crystal; space group; case; functional; Seebeck coefficient at 300 K (doping 1e+18 per cm³) [μV/K]; Seebeck coefficient at 300 K (doping 1e+19 per cm³) [μV/K]; Seebeck coefficient at 300 K (doping 1e+20 per cm³) [μV/K]; Seebeck coefficient at 300 K (doping 1e+21 per cm³) [μV/K]
SrZrN2; R-3m; holes; HSE06+SOC; 459; 271; 117; 43